1. native copper oxide modeled as Cu2O(100) with 5.6 bridging OH nm⁻², reaction [C4H9O3P]H* + Hf(NMe2)4 → [C4H9O3P]Hf(NMe2)3* + HNMe2 (Hf(NMe2)4 = tetrakis(dimethylamido)hafnium) at a full inhibitor layer of butylphosphonic acid (bound by BuPO3H2 + OH* → PC4H10O3* + H2O; 5.6 per nm²), less one molecule per cell,, 1.43 nm² cell: r2SCAN+rVV10 (remark: not checked against measurements; a surface atom is drawn up, over an unknown barrier; its electronic state is in doubt; other bonds change too; the reference layer relaxed to a lower form) reaction energy (from the separated reactants to the adsorbed products) -0.41 eV, reaction energy (from the separated reactants to the separated products) 0.11 eV
2. *CHCO → *CHC + *O on Ru(0001) predosed with oxygen to 11.8 atoms nm⁻², 1.02 nm² cell: RPBE//rev-vdW-DF2 (remark: not checked against measurements; an adsorbed state may be short-lived) reaction energy (each species adsorbed separately) 1.08 eV
3. bare TiN(100), reaction [C4H7O]* + Mo(PhEt)2 → [C4H7O]Mo(PhEt)* + PhEt (Mo(PhEt)2 = bis(ethylbenzene)molybdenum) at a full inhibitor layer of butanal (bound by butanal → C4H7O* + ½ H2; 5.6 per nm²), 1.78 nm² cell: r2SCAN+rVV10 (remark: not checked against measurements; its electronic state is in doubt) reaction energy (from the separated reactants to the adsorbed products) 2.38 eV
4. H2(a) → 2 H(a) on WSi2(112) (tetragonal, Si termination): RPBE//rev-vdW-DF2 (remark: not checked against measurements) reaction energy (each species adsorbed separately) -1.06 eV
5. decomposition of surface-bound BO to B* and O* on Si-terminated C54 TiSi2 (111): optB88-vdW//rev-vdW-DF2 (remark: not checked against measurements; the surface itself rearranges) reaction energy (each species adsorbed separately) -0.36 eV
6. SiHBr2* dissociation to SiBr2* + H* at the (111) surface of molybdenum: r2SCAN+rVV10//rev-vdW-DF2 (remark: not checked against measurements) reaction energy (each species adsorbed separately) -0.32 eV
7. amorphous Si3N4 with 4.3 NH2 and 4.3 NH per nm², reaction aniline → NHPh* + H* (by N-H scission, opening one of the surface's Si-N bonds), 1.16 nm² cell: ωB97M-V//r2SCAN+rVV10 (remark: not checked against measurements; its edge-sharing tetrahedra may be unusually reactive; one patch of a glass that a learned potential made; the slab has a lower form) reaction energy (from the separated reactants to the adsorbed products) -0.74 eV
8. dissociation of adsorbed SiCl3CH3 into adsorbed CH3 and adsorbed SiCl3 on the Ru/Si-terminated (110) surface of CsCl-type RuSi: r2SCAN+rVV10//rev-vdW-DF2 (remark: not checked against measurements) reaction energy (each species adsorbed separately) -0.30 eV
9. the reaction Ir(MeCp)(cod)* → Ir(cyclo[CCH2CH2CHCHCH2CH2CH])(MeCp)* + H* on Ir(211), cod: 1,5-cyclooctadiene: optB88-vdW//rev-vdW-DF2 (remark: this method puts whole depositions too far uphill) reaction energy (each species adsorbed separately) -1.32 eV
10. surface reaction HCN_ads → CN_ads + H_ads on NiSi(111), Ni/Si termination: optB88-vdW//rev-vdW-DF2 (remark: not checked against measurements) reaction energy (each species adsorbed separately) 0.44 eV
11. reaction AlH(N(CH3)2)* → Al(N(CH3)2)* + H* on Al-terminated RuAl(100): r2SCAN+rVV10//rev-vdW-DF2 (remark: this method puts whole depositions too far uphill) reaction energy (each species adsorbed separately) 0.85 eV
12. CCCC(a) → CCC(a) + C(a) on IrSi(011) (Si termination, b < a < c): optB88-vdW//rev-vdW-DF2 (remark: not checked against measurements) reaction energy (each species adsorbed separately) 1.21 eV